Simulation summary

Crystal, Symmetry, Theory, r2SCAN Reuss-averaged bulk modulus at 300 K [GPa]
Pd6As, P4/mmm, "r²SCAN, Reuss's bound at 300 K", 158.5